{"formula": "a-HfO2 (F coverage: 6.7 nm⁻²)", "case": "MoO2Cl2 adsorbed on a full inhibitor layer of (dimethylamino)trimethylsilane (bound by SiMe3(NMe2) + F* → C2H6N* + SiC3H9F; 2.5 per nm²), less one molecule per cell,, 1.19 nm² supercell", "xc": "transition-state theory on optB88-vdW//r2SCAN+rVV10", "remark": "not checked against measurements; one patch of a glass that a learned potential made; the slab has a lower form; with estimated vibrations", "Arrhenius activation energy for molecular desorption (400 °C) [eV]": 1.20, "log10(k_des/s⁻¹) for molecular desorption at 250 °C": 6.5, "log10(k_des/s⁻¹) for molecular desorption at 400 °C": 9.1, "log10(k_des/s⁻¹) for molecular desorption at 550 °C": 10.7}
{"formula": "clean (0001) surface of cobalt", "case": "reaction Hf(NMe2)4 → Hf(NMe2)3* + NMe2* (Hf(NMe2)4 = tetrakis(dimethylamido)hafnium) at a full inhibitor layer of butanal (bound by butanal → C4H7O* + ½ H2; 6.1 per nm²), 1.47 nm² supercell", "xc": "optB88-vdW//r2SCAN+rVV10", "remark": "not checked against measurements; a structure isn't fully relaxed; from a constrained structure, not a true saddle", "energy of the transition state with respect to the separated reactants [eV]": 5.22, "Ea from the adsorbed state [eV]": 5.99}
{"formula": "clean (10-10) surface of ruthenium", "case": "reaction Hf(NMe2)4 → C8H23HfN4* + H* (by C-H scission; Hf(NMe2)4 = tetrakis(dimethylamido)hafnium) at a full inhibitor layer of aniline (bound by aniline → C6H6N* + ½ H2; 3.3 per nm²), 0.92 nm² supercell", "xc": "optB88-vdW//r2SCAN+rVV10", "remark": "not checked against measurements; its electronic state is in doubt; r2SCAN+rVV10's magnetism here may be an artefact; the inhibitors move aside, over an unknown barrier", "energy of the adsorbed products relative to the separated reactants [eV]": -0.48}
{"formula": "clean (110) surface of tungsten", "case": "reaction HfCp(NMe2)3 → C11H22HfN3* + H* (by C-H scission; HfCp(NMe2)3 = (cyclopentadienyl)tris(dimethylamido)hafnium) at a full inhibitor layer of aniline (bound by aniline → C6H6N* + ½ H2; 2.7 per nm²), 10 Pa gas pressure, 1.48 nm² cell", "xc": "transition-state theory on r2SCAN+rVV10", "remark": "not checked against measurements; with estimated vibrations", "Arrhenius activation energy of the reaction from the adsorbed state at 250 °C [eV]": 1.04, "base-10 logarithm of the Arrhenius A factor for reaction from the adsorbed precursor state in s⁻¹ at 250 °C": 8.2, "common logarithm of the forward reaction rate coefficient (per second, from the adsorbed state) at 250 °C": -1.8, "log10 of the reaction probability at 250 °C": -12.7}
{"formula": "bare TiN(100)", "case": "MoCl5 adsorbed on a full inhibitor layer of pentanenitrile (bound by BuCN → C5H8N* + ½ H2; 2.8 per nm²), less one molecule per cell,, 1.78 nm² cell, gas at 10 Pa", "xc": "transition-state theory on rev-vdW-DF2//r2SCAN+rVV10", "remark": "not checked against measurements; its electronic state is in doubt; with estimated vibrations", "log10(θ) at adsorption-desorption equilibrium for the intact molecule, 400 °C, reactions ignored": 0.0}
{"formula": "clean (111) surface of platinum", "case": "reaction C6H9* + H2O → hexyne + OH* at a full inhibitor layer of 3-hexyne (bound by hexyne → C6H9* + ½ H2; 3.0 per nm²), 10 Pa gas pressure, 1.67 nm² cell", "xc": "transition-state theory on r2SCAN+rVV10", "remark": "this method missed its lab check on layers' densities and losses", "log10 k in s⁻¹ for the product desorption step at 250 °C": 0.7, "log10 of the reaction probability at 250 °C": -20.3}
{"formula": "methylated amorphous SiO2 with 2.8 Si-CH3/nm² and 1.4 OH/nm² (model of SiOCH)", "case": "reaction [C9H17N2]* + Ru(tmm)(CO)3 → [C9H17N2]Ru(tmm)(CO)2* + CO (Ru(tmm)(CO)3 = tricarbonyl(trimethylenemethane)ruthenium) at a full inhibitor layer of 1,3-diisopropylimidazol-2-ylidene (bound by IiPr + H* → C9H17N2*; 0.7 per nm²), 1.45 nm² supercell", "xc": "HSE06-D3(BJ)//r2SCAN+rVV10", "remark": "not checked against measurements; a higher saddle may lie on the way; from a constrained structure, not a true saddle; one patch of a glass that a learned potential made; the slab may have a lower form", "energy of the transition state with respect to the separated reactants [eV]": 2.10, "Ea from the adsorbed state [eV]": 2.73}
{"formula": "amorphous WO3 with 4.1 OH per nm² (a model of tungsten's native oxide), carrying the product of O-H* + Mo(NtBu)2(NMe2)2 → O-Mo(NtBu)2(NMe2)* + HNMe2", "case": "reaction Mo(NtBu)2(NMe2)* + H2 → MoH(NtBu)(NHtBu)(NMe2)*, 1.46 nm² cell, gas at 10 Pa", "xc": "transition-state theory on rev-vdW-DF2//r2SCAN+rVV10", "remark": "not checked against measurements; one patch of a glass that a learned potential made; the precursor's own reaction is doubtful; with estimated vibrations", "common logarithm of the forward reaction rate coefficient (per second, from the adsorbed state) at 250 °C": -4.3}
{"formula": "clean (110) surface of tantalum", "case": "reaction Ru(tmm)(CO)3 → C7H5O3Ru* + H* (by C-H scission; Ru(tmm)(CO)3 = tricarbonyl(trimethylenemethane)ruthenium), 1.23 nm² supercell", "xc": "optB88-vdW//r2SCAN+rVV10", "remark": "not checked against measurements", "energy of the adsorbed products relative to the separated reactants [eV]": -7.30}
{"formula": "Mo(110), with half a layer of O in threefold hollows (2×1)", "case": "reaction [C4H9S]* + MoCl5 → Cl* + [C4H9S]MoCl4* at a full inhibitor layer of butanethiol (bound by BuSH → C4H9S* + ½ H2; 5.0 per nm²), less one molecule per cell,, 1.82 nm² cell", "xc": "r2SCAN+rVV10", "remark": "not checked against measurements; the reference layer relaxed to a lower form", "energy of the adsorbed products relative to the separated reactants [eV]": -1.72, "ΔE, separated reactants → separated products [eV]": 0.33}
{"formula": "NH2/H-terminated Si(100)-(2×1) (one of each per dimer, all NH2 on the same side of the dimer row)", "case": "reaction Ru(tmm)(CO)3 → Ru(tmm)(CO)2* + CO (Ru(tmm)(CO)3 = tricarbonyl(trimethylenemethane)ruthenium), 1.18 nm² supercell", "xc": "HSE06-D3(BJ)//r2SCAN+rVV10", "remark": "r2SCAN+rVV10 missed its lab check on barriers", "Ea from the adsorbed state [eV]": 1.78, "energy of the transition state with respect to the separated reactants [eV]": 1.20}
{"formula": "β-Si3N4(0001) with 6.0 OH and 6.0 NH per nm², carrying the product of O-H* + Mo(PhEt)2 → O-Mo(PhEt)(PhEt·H)*", "case": "reaction Mo(PhEt)(PhEt·H)* + H2 → MoH(PhEt)(PhEt·H)* + H* (with that H on an atom that held the fragment), 10 Pa gas pressure, 1.50 nm² cell", "xc": "transition-state theory on optB88-vdW//r2SCAN+rVV10", "remark": "not checked against measurements; a by-product's leaving isn't counted; a lower path may exist; a product has no bond to the surface, and might desorb; other bonds change too; the product can fall back, so it assumes a further step that takes 1 s; the reference surface relaxed to a lower form; the slab has a lower form; the surface rearranged as it relaxed", "common logarithm of the net per-site reaction rate in s⁻¹ at 150 °C, competition from other reactions ignored": -7.4, "common logarithm of the net per-site reaction rate in s⁻¹ at 250 °C, competition from other reactions ignored": -7.3, "common logarithm of the net per-site reaction rate in s⁻¹ at 350 °C, competition from other reactions ignored": -7.8, "common logarithm of the net per-site reaction rate in s⁻¹ at 450 °C, competition from other reactions ignored": -8.2}